Computed values

[B3LYP-D4/C-PCM] 1st TS of Ga-Sb scission in GaSb wet etching (etchant HBr, water solvent, cluster model Ga(OH)₂(H₂O)-SbH₂), 3 further explicit waters, etchant at 1 mol/L, its parts already together, a path on which the metal first binds the new group; at this point: Ga-Br forms: r(Ga–Sb_leaving) = 2.621 angstrom, abs(ν_imag) = 42 cm^-1, r(Ga–Br, forming) = 3.099 angstrom, angle between the incoming and leaving groups at the reaction center = 93 deg
[r²SCAN with half a core hole] a-InGaZnO₄ (low density, 4.75 g/cc), O atom (neighbours Ga at 1.88 Å (which has 4 O), In at 2.04 Å (4 O), In at 2.19 Å (4 O); 3.09 Å from the defect) at an O vacancy (charge +2; the missing O was bonded to 1 In, 1 Ga and 1 Zn; nearest metals In at 2.4 Å, Zn at 2.5 Å, Ga at 3.0 Å, Ga at 3.4 Å and Zn at 3.8 Å), broadening of 1 eV, energy axis shifted so the ZnO peak matches experiment (remark: not checked against measurements; a learned potential made the glass; includes a lasting rearrangement of the glass): cross section at the 1st of 2 maxima in the O K-edge NEXAFS spectrum = 1.05 Mb, absolute height of the 2nd of 2 peaks in the oxygen K-edge absorption spectrum = 0.72 Mb
[PBEsol] SiO₂(101) (α-cristobalite, 4.9 single silanols/nm²), band of the bend of OH bonded to Si (the higher in wavenumber of 2 such; one mode per cell) at the reacting site after the step O-H* + Hf(OMe)4 → O-Hf(OMe)3* + MeOH, cell covering 1.6 square nanometres (remark: such values missed their lab check in r2SCAN+rVV10; the product may have lower forms): harmonic frequency = 1086 cm^-1
[r2SCAN] a-GaZnO (Ga:Zn = 1:1), O atom (bonded to 1 Ga and 2 Zn; 2.97 Å from the defect) at interstitial H (charge +1; as a hydroxyl; nearest metals Ga at 2.4 Å, Ga at 2.4 Å, Zn at 2.5 Å, Zn at 2.6 Å and Zn at 2.9 Å) (remark: such values missed their lab check; a learned potential made the glass): ¹⁷O quadrupolar coupling constant C_Q = 3.27 MHz, electric-field-gradient (EFG) asymmetry η = 0.62